Simulation summary

crystal  space group  case  theory  remark  result
AgAuSn8  #21  +1% isotropic strain within the (100) plane  BEEF-vdW  doubtful: it relaxed to a cell whose proportions differ from the given one's by over 8%  density of states within about 0.2 eV of the Fermi level 0.486 states/eV per atom; energy relative to the unstrained cell 0.986 meV/atom; mean in-plane stress, positive in tension 0.644 GPa
AuLaSeTe  #166  -  optB88-vdW  -  density of states within about 0.2 eV of the Fermi level 0.030 states/eV per atom
CN2OZr4  #10  in the unit cell of Ti4CN2O  DFT-HSE06  -  density of states within about 0.2 eV of the Fermi level 0.216 states/eV per atom
MoS2Se2V  #156  -  BEEF-vdW  -  density of states within about 0.2 eV of the Fermi level 0.195 states/eV per atom; spin polarisation near the Fermi level -61.48 %; shear modulus (Hill average) 19.63 GPa; Young's modulus (Hill average) 48.48 GPa; elastic constant C11 153.9 GPa; elastic constant C12 41.64 GPa